First-principles data

In on Si's site near the interface of amorphous SiO2 on amorphous InGaZnO4, 2.1 Å into the amorphous SiO2 from interface 2, at a site bonded to 4 O
functional: HSE06
remark: one site in one model; this method missed its lab check
isotropic O-17 hyperfine coupling of the atom with the most spin (charge state 0): -80.7 MHz